| Formula | Symmetry | System | Method | Result |
|---|---|---|---|---|
| Hg3 P2 | Pn3̄m, No. 224 | - | PBE | density of states within about 0.2 eV of the Fermi level 0.452 states/eV per atom |
| CoCuSi2 | Pmn21 | -0.75% biaxial strain in the (100) plane | PBEsol | density of states within about 0.2 eV of the Fermi level 0.372 states/eV per atom |
| S2 Se1 Sn4 Te1 | Pm, No. 6 | fixed Ge₄S₂SeTe cell | rev-vdW-DF2 | density of states within about 0.2 eV of the Fermi level 0.076 states/eV per atom |
| Ag2 Al1 Cu1 | P4/mmm, No. 123 | pressurized to 16 GPa | rSCAN | density of states within about 0.2 eV of the Fermi level 0.257 states/eV per atom; mean Fermi velocity 11.81 10⁵ m/s |